First-principles data

When a Ga atom (neighbours O at 1.79, 1.83 and 1.86 Å; nearest metal Zn at 2.69 Å; 1.68 Å from the defect) with the most spin in its sphere at an O vacancy (charge +1; the missing O was bonded to 2 Ga and 1 Zn; nearest metals Ga at 1.7 Å, Ga at 1.9 Å, Zn at 2.6 Å, Zn at 2.8 Å and Ga at 3.3 Å) in amorphous ternary oxide containing gallium and zinc in a mole ratio of 1 to 1 is calculated with HSE06 on r2SCAN geometries (remark: not checked against measurements; a learned potential made the glass; it may ionize in a larger cell; this method's Ga and In couplings were 30 to 70% too small in two measured radicals; the isotropic part lacks core polarization; this form is never the stable one in HSE06), the isotropic hyperfine parameter for ⁶⁹Ga is 1468 MHz, the ⁶⁹Ga hyperfine tensor eigenvalue closest to zero is 1407 MHz, the ⁶⁹Ga hyperfine principal value (intermediate in magnitude) is 1410 MHz and the largest-magnitude principal value of the ⁶⁹Ga hyperfine tensor is 1588 MHz.
When a Ga atom (neighbours O at 1.85, 1.90, 1.94, 1.97 and 2.08 Å; nearest metal Ga at 2.91 Å; 5.39 Å from the defect) at an O vacancy (charge +1; the missing O was bonded to 2 Ga and 2 Zn; nearest metals Ga at 2.2 Å, Ga at 2.3 Å, Zn at 2.4 Å, Zn at 2.6 Å and Ga at 3.5 Å) in amorphous Ga-Zn oxide (Ga:Zn = 2:1) is calculated with LAK on r2SCAN geometries (remark: not checked against measurements; a learned potential made the glass; the isotropic part lacks core polarization; this form is never the stable one in HSE06), the isotropic hyperfine parameter for ⁶⁹Ga is 42.1 MHz, the ⁶⁹Ga hyperfine tensor eigenvalue closest to zero is 40.5 MHz, the ⁶⁹Ga hyperfine principal value (intermediate in magnitude) is 40.8 MHz and the largest-magnitude principal value of the ⁶⁹Ga hyperfine tensor is 44.9 MHz.
We ran HSE06 on r2SCAN geometries on a Ga atom (neighbours O at 1.82, 1.85 and 1.90 Å; nearest metal Ga at 3.11 Å; 1.86 Å from the defect) with the most spin in its sphere at an O vacancy (charge +1; the missing O was bonded to 1 Ga and 3 Zn; nearest metals Ga at 1.9 Å, Zn at 2.1 Å, Zn at 2.8 Å, Zn at 3.1 Å and Ga at 3.3 Å) in a-InGaZnO4 (cooling rate 3 K/ps) (remark: not checked against measurements; a learned potential made the glass; it may ionize in a larger cell; this method's Ga and In couplings were 30 to 70% too small in two measured radicals; the isotropic part lacks core polarization; this form is never the stable one in HSE06) and found that its isotropic hyperfine parameter for ⁶⁹Ga is 2235 MHz, its ⁶⁹Ga hyperfine tensor eigenvalue closest to zero is 2159 MHz, its ⁶⁹Ga hyperfine principal value (intermediate in magnitude) is 2161 MHz and its largest-magnitude principal value of the ⁶⁹Ga hyperfine tensor is 2384 MHz.
When a Ga atom (neighbours O at 1.83, 1.85, 1.88 and 1.89 Å; nearest metal Ga at 3.02 Å; 4.37 Å from the defect) at an O vacancy holding one H (charge 0; as H on metal; the missing O was bonded to 2 Ga and 1 Zn; nearest metals Ga at 1.8 Å, Ga at 2.0 Å, Zn at 2.1 Å, Ga at 2.9 Å and Ga at 3.6 Å) in amorphous phase of In-Ga-Zn-O with 1:4:1 cation stoichiometry is calculated with r2SCAN (remark: not checked against measurements; a learned potential made the glass; it may ionize in a larger cell; this method's Ga and In couplings were 30 to 70% too small in two measured radicals; the isotropic part lacks core polarization; this form is never the stable one in HSE06), the isotropic hyperfine parameter for ⁶⁹Ga is 234 MHz, the ⁶⁹Ga hyperfine tensor eigenvalue closest to zero is 230 MHz, the ⁶⁹Ga hyperfine principal value (intermediate in magnitude) is 230 MHz and the largest-magnitude principal value of the ⁶⁹Ga hyperfine tensor is 242 MHz.
We ran HSE06 on r2SCAN geometries on a Ga atom (neighbours O at 1.88, 1.89 and 1.90 Å; nearest metal Ga at 3.02 Å; 2.08 Å from the defect) with the most spin in its sphere at an O vacancy holding two H (charge +1; as H2; the missing O was bonded to 1 In, 2 Ga and 1 Zn; nearest metals Ga at 2.1 Å, Ga at 2.3 Å, In at 2.4 Å, Zn at 2.8 Å and Ga at 3.4 Å) in amorphous phase of In-Ga-Zn-O with 2:3:1 cation stoichiometry (remark: not checked against measurements; a learned potential made the glass; this method's Ga and In couplings were 30 to 70% too small in two measured radicals; the isotropic part lacks core polarization; this form is never the stable one in HSE06) and found that its isotropic hyperfine parameter for ⁶⁹Ga is 2476 MHz, its ⁶⁹Ga hyperfine tensor eigenvalue closest to zero is 2406 MHz, its ⁶⁹Ga hyperfine principal value (intermediate in magnitude) is 2407 MHz and its largest-magnitude principal value of the ⁶⁹Ga hyperfine tensor is 2614 MHz.
We ran r2SCAN on a Ga atom (neighbours O at 1.84, 1.89, 1.91 and 1.94 Å; nearest metal Ga at 2.72 Å; 1.71 Å from the defect) at an O vacancy (charge +1; the missing O was bonded to 3 Ga; nearest metals Ga at 1.7 Å, Ga at 1.7 Å, Ga at 2.5 Å, Ga at 3.1 Å and Ga at 3.1 Å) in Ga2O3 with an amorphous structure (remark: not checked against measurements; a learned potential made the glass; this method's Ga and In couplings were 30 to 70% too small in two measured radicals; the isotropic part lacks core polarization; this form is never the stable one in HSE06) and found that its isotropic hyperfine parameter for ⁶⁹Ga is 824 MHz, its ⁶⁹Ga hyperfine tensor eigenvalue closest to zero is 784 MHz, its ⁶⁹Ga hyperfine principal value (intermediate in magnitude) is 789 MHz and its largest-magnitude principal value of the ⁶⁹Ga hyperfine tensor is 898 MHz.
When a Ga atom (neighbours O at 1.88, 1.92, 1.93 and 1.96 Å; nearest metal Ga at 2.87 Å; 1.7 Å from the defect) at an O vacancy (charge +1; the missing O was bonded to 2 Ga and 1 Zn; nearest metals Ga at 1.7 Å, Ga at 1.7 Å, Zn at 2.6 Å, Ga at 3.3 Å and Zn at 3.5 Å) in amorphous phase of In-Ga-Zn-O with 1:3:2 cation stoichiometry is calculated with r2SCAN (remark: not checked against measurements; a learned potential made the glass; this method's Ga and In couplings were 30 to 70% too small in two measured radicals; the isotropic part lacks core polarization; this form is never the stable one in HSE06), the isotropic hyperfine parameter for ⁶⁹Ga is 329 MHz, the ⁶⁹Ga hyperfine tensor eigenvalue closest to zero is 308 MHz, the ⁶⁹Ga hyperfine principal value (intermediate in magnitude) is 312 MHz and the largest-magnitude principal value of the ⁶⁹Ga hyperfine tensor is 367 MHz.
We ran r2SCAN on a Ga atom (neighbours O at 1.81, 1.82, 1.87 and 1.89 Å; nearest metal Ga at 3.02 Å; 5.18 Å from the defect) at an O vacancy holding one H (charge 0; as H on metal; the missing O was bonded to 3 Ga; nearest metals Ga at 1.8 Å, Ga at 1.9 Å, Ga at 2.8 Å, Ga at 2.9 Å and Zn at 3.4 Å) in amorphous ternary oxide containing gallium and zinc in a mole ratio of 5 to 1 (remark: not checked against measurements; a learned potential made the glass; the structure isn't a minimum in HSE06; this method's Ga and In couplings were 30 to 70% too small in two measured radicals; the isotropic part lacks core polarization; this form is never the stable one in HSE06) and found that its isotropic hyperfine parameter for ⁶⁹Ga is 45.4 MHz, its ⁶⁹Ga hyperfine tensor eigenvalue closest to zero is 42.4 MHz, its ⁶⁹Ga hyperfine principal value (intermediate in magnitude) is 43.0 MHz and its largest-magnitude principal value of the ⁶⁹Ga hyperfine tensor is 50.7 MHz.
When a Ga atom (neighbours O at 1.86, 1.91, 1.91, 2.03 and 2.20 Å; nearest metal Zn at 2.87 Å; 2.96 Å from the defect) at interstitial H (charge 0; as H on metal; nearest metals Zn at 1.9 Å, Ga at 2.7 Å, Ga at 3.0 Å, Ga at 3.2 Å and Zn at 3.4 Å) in amorphous phase of In-Ga-Zn-O with 1:2:1 cation stoichiometry is calculated with LAK on r2SCAN geometries (remark: a learned potential made the glass; the structure isn't a minimum in HSE06; the isotropic part lacks core polarization; this form is never the stable one in HSE06), the isotropic hyperfine parameter for ⁶⁹Ga is -32.7 MHz, the ⁶⁹Ga hyperfine tensor eigenvalue closest to zero is -31.3 MHz, the ⁶⁹Ga hyperfine principal value (intermediate in magnitude) is -32.6 MHz and the largest-magnitude principal value of the ⁶⁹Ga hyperfine tensor is -34.1 MHz.
We ran HSE06 on r2SCAN geometries on a Ga atom (neighbours O at 1.84, 1.86, 1.86 and 1.90 Å; nearest metal Ga at 3.04 Å; 5.3 Å from the defect) at an O vacancy holding one H (charge 0; as H on metal; the missing O was bonded to 3 Ga; nearest metals Ga at 1.8 Å, Ga at 1.8 Å, Ga at 2.4 Å, Ga at 3.4 Å and Ga at 3.5 Å) in amorphous In-Ga oxide (In:Ga = 1:5) (remark: not checked against measurements; a learned potential made the glass; this method's Ga and In couplings were 30 to 70% too small in two measured radicals; the isotropic part lacks core polarization; this form is never the stable one in HSE06) and found that its isotropic hyperfine parameter for ⁶⁹Ga is 90.0 MHz, its ⁶⁹Ga hyperfine tensor eigenvalue closest to zero is 86.0 MHz, its ⁶⁹Ga hyperfine principal value (intermediate in magnitude) is 87.0 MHz and its largest-magnitude principal value of the ⁶⁹Ga hyperfine tensor is 98.0 MHz.
We ran HSE06 on r2SCAN geometries on a Ga atom (neighbours O at 1.78, 1.78 and 1.86 Å; nearest metal Zn at 3.03 Å; 1.82 Å from the defect) with the most spin in its sphere at an O vacancy (charge +1; the missing O was bonded to 1 Ga and 3 Zn; nearest metals Ga at 1.8 Å, Zn at 1.9 Å, Zn at 2.1 Å, Zn at 2.6 Å and Zn at 3.3 Å) in amorphous phase of In-Ga-Zn-O with 1:3:6 cation stoichiometry (remark: not checked against measurements; a learned potential made the glass; this method's Ga and In couplings were 30 to 70% too small in two measured radicals; the isotropic part lacks core polarization; this form is never the stable one in HSE06) and found that its isotropic hyperfine parameter for ⁶⁹Ga is 579 MHz, its ⁶⁹Ga hyperfine tensor eigenvalue closest to zero is 534 MHz, its ⁶⁹Ga hyperfine principal value (intermediate in magnitude) is 539 MHz and its largest-magnitude principal value of the ⁶⁹Ga hyperfine tensor is 663 MHz.
When a Ga atom (neighbours O at 1.88, 1.90, 1.94, 1.97 and 2.19 Å; nearest metal In at 3.12 Å; 3.05 Å from the defect) at an O vacancy holding two H (charge +1; as two H on metals; the missing O was bonded to 1 In and 2 Ga; nearest metals Ga at 1.8 Å, In at 2.4 Å, In at 3.1 Å, Ga at 3.3 Å and Ga at 3.4 Å) in amorphous ternary oxide containing indium and gallium in a mole ratio of 1 to 2 is calculated with r2SCAN (remark: a learned potential made the glass; this method's Ga and In couplings were 30 to 70% too small in two measured radicals; the isotropic part lacks core polarization; this form is never the stable one in HSE06), the isotropic hyperfine parameter for ⁶⁹Ga is -19.9 MHz, the ⁶⁹Ga hyperfine tensor eigenvalue closest to zero is -16.6 MHz, the ⁶⁹Ga hyperfine principal value (intermediate in magnitude) is -20.9 MHz and the largest-magnitude principal value of the ⁶⁹Ga hyperfine tensor is -22.4 MHz.